{"compound": "triclinic CrInBF6", "space_group": "P1, #1", "system": "120° spin-spiral state", "method": "PBEsol", "largest on-site spin moment [μB]": 3.572, "E − E(FM start) [meV per Cr atom]": 0.174}
{"compound": "Cs2FeBrF6", "space_group": "I4/mmm", "system": "+1.2% uniaxial strain along [110]", "method": "PBEsol", "largest on-site spin moment [μB]": 4.048, "ΔE vs. the undeformed cell [meV per atom]": 0.205, "uniaxial stress (tension positive) [GPa]": 0.475}
{"compound": "triclinic SnCrRbSe4", "space_group": "P1, #1", "system": "P1 configuration, 67% heteroatomic pairs", "method": "PBEsol", "largest on-site spin moment [μB]": 2.685, "energy per atom referenced to the Pm atomic arrangement [meV per atom]": 4.285}
{"compound": "rhombohedral RuAg2Br6", "space_group": "R-3, #148", "method": "rev-vdW-DF2", "largest on-site spin moment [μB]": 0.973}